r2SCAN gives an In atom (bonded to 6 O at 2.09 to 2.27 Å) in amorphous InGaZnO4 (a-InGaZnO4) (melt-quench model no. 4, without defects) (remark: such values missed their lab check, which had only other elements; a learned potential made the glass) a C_Q(¹¹⁵In) of -125 MHz and an EFG asymmetry parameter η of 0.78.